Computed values

orthorhombic W₂MoSi₆ in #21 by PET-MAD-S 1.6 (machine-learned potential) => formation energy from the elements -0.30 eV per atom
KCu3S2 in C2/m, (100) surface, 13.2 Å film by BLYP (remark: doubtful: it includes the strain energy of another functional's geometry) => E_surf 0.37 J/m2
WC-type NbN(112̄0) in #187, 10.3-Å-thick slab by PBE => work function Φ 4.06 eV; vs expt.: NbN (phase not stated): work function = 3.92 eV
monoclinic TaW₂Ge₂Si₄(010) in #8, 9.2-Å-thick slab by PBEsol => E_surf 2.30 J/m2
trigonal Ge₂InSbTe₅ in #156, Bi incorporated on the Te sublattice (BiTe) (site 3 of 5), 1 of 20 replaced by LDA (remark: doubtful: it includes the strain energy of another functional's geometry) => energy of substitution 0.58 eV
MgZnCl₄, two-dimensional crystal by HSE06 => electron affinity 2.92 eV
LiNbO3-type ZnSnO₃(112̄0) in #161, 8.0-Å-thick slab by LDA (remark: doubtful: it includes the strain energy of another functional's geometry) => E_surf 1.78 J/m2
rhombohedral TiNiSi₄(112̄0) in #166, 5.5-Å-thick slab by PBE => average DOS within approximately ±0.2 eV of the Fermi level 0.590 states/eV per atom
ThMn12-type Be₁₂Ti, neutral Ti vacancy (VTi), 52-atom host supercell, Be-rich regime by LDA (remark: doubtful: it includes the strain energy of another functional's geometry) => ΔEf 2.52 eV
orthorhombic Hg₂ZnTe₃(010) in #44, 20.6-Å-thick slab by HSEsol => IP 5.44 eV
trigonal Sn₃Si₅GeC₉ in #157 by PBE+SOC (remark: doubtful: it includes the strain energy of another functional's geometry) => formation energy referenced to the P3m1 phases of SnSi₂C₃ and SnGe₂C₃ -0.477 meV/atom
monoclinic Au₄In₄Sn₃Sb in #6 by optB88-vdW (remark: doubtful: it includes the strain energy of another functional's geometry) => formation energy from the elements -0.07 eV per atom